First-principles data

We ran r²SCAN on Y on Al's site next to interstitial N in wurtzite AlN (space group P63mc) (charge 0, Cs symmetry) and found that its bond length N-N (at the defect) is 1.351 Å and its net spin moment is 1 μB.